HSE06 predicts that MnAl3 [Fmmm] (remark: doubtful) has a B_0 of 74 GPa. SevenNet-l3i5 (machine-learned potential) gives Ga3PAs2 [C2/m] a B_0 of 74 GPa. EAM (force field) predicts that PtNi2Cu3 [Cm] has a B_0 of 167 GPa. PBEsol predicts that Ir16NiPt [C2/m] has a B_0 of 371 GPa. HSE06 predicts that RhPt3Zn4 [P4/mmm] has a B_0 of 188 GPa. SevenNet-0 (machine-learned potential) predicts that Hf5Zr3In2Bi2 [Imm2] (remark: doubtful: it relaxed to a cell whose proportions differ from the given one's by over 8%) has a B_0 of 103 GPa. PET-MAD-S 1.6+D3(BJ) (machine-learned potential) predicts that Ge2Si7C [Imm2] has a B_0 of 99 GPa. PET-OMAD-S (machine-learned potential) gives Hf6GaBi2 [P-62m] a B_0 of 109 GPa. MACE-MPA-0+D3(BJ) (machine-learned potential) predicts that HgZn2S3 [Fdd2] has a B_0 of 71 GPa. PBEsol predicts that TiIr4Al5 [P4/mmm] has a B_0 of 200 GPa. SevenNet-l3i5 (machine-learned potential) predicts that Ba2Mg6Si3 [P-62m] has a B_0 of 37 GPa. r2SCAN+D3(BJ) gives ZrHf2SeS5 [Cm] a B_0 of 38 GPa. MACE-MPA-0 (machine-learned potential) gives BaAl2Ga2O7 [P6_3/m] a B_0 of 139 GPa. SevenNet-l3i5+D3(BJ) (machine-learned potential) gives Sc4HfTiO10 [Amm2] a B_0 of 166 GPa. PET-OMat-S (machine-learned potential) predicts that AuAgCu2 [Pmmm] has a B_0 of 123 GPa. vdW-DF-C09 predicts that SbH4I [P4/nmm] has a B_0 of 21 GPa. SevenNet-0 (machine-learned potential) gives Y3Pt2Ni [P4/mmm] a B_0 of 100 GPa. SevenNet-l3i5 (machine-learned potential) predicts that HfSn2SiO8 [Immm] has a B_0 of 192 GPa. PBEsol predicts that LaRh2Si2N [I4/mmm] has a B_0 of 179 GPa. PET-MAD-S 1.6 (machine-learned potential) gives NbPb2 [Fddd] a B_0 of 82 GPa. PBEsol predicts that La2AsTe [R-3m] has a B_0 of 66 GPa. PET-MAD-S 1.6 (machine-learned potential) gives GaAl4InP3Sb3 [Pm] a B_0 of 61 GPa. SevenNet-l3i5 (machine-learned potential) gives SrCaSe3S [Aem2] a B_0 of 41 GPa. PET-OMAD-S (machine-learned potential) predicts that GaAlSTe2 [Cc] has a B_0 of 24 GPa. PBEsol predicts that Fr2Zn2Te3 [C2/m] has a B_0 of 17 GPa. r2SCAN+D3(BJ) predicts that TeS2 [C2] has a B_0 of 18 GPa. PET-MAD-S 1.6 (machine-learned potential) predicts that Ba3SrS2H4 [Cm] has a B_0 of 39 GPa. PBEsol gives IrPt3Ni3 [R-3] a B_0 of 267 GPa. PET-OMat-S (machine-learned potential) gives BaCaMnCoO5 [I4/mmm] a B_0 of 110 GPa. PBEsol predicts that LuLaO2 [R-3m] has a B_0 of 138 GPa. PET-MAD-S 1.6 (machine-learned potential) gives Cd6S5Te [C2] a B_0 of 56 GPa. rVV10 gives Zr2TiS6 [C2/m] a B_0 of 40 GPa.